Y3CuSiSe7 in P63 | HSE03 | calculated widest gap near the Fermi level 2.264 eV | calculated gap between filled and empty levels 2.264 eV
AuCsSe₃ in C2/c, #15, (1 1 0)-oriented surface, film 11.0 angstroms in thickness | r2SCAN | electron affinity 3.60 eV
CsNdS₂ in R-3m, #166 | r2SCAN+SOC | largest spin moment on one atom 2.674 μB | largest orbital moment on one atom, in size 0.577 μB
ordered Sc₀.₅Al₀.₅N in P4mm, #99, v_Al[0] (site 1 of 3), supercell size: 48 atoms, reference: pure elements | r2SCAN+D3(BJ)-ATM | defect formation energy 7.35 eV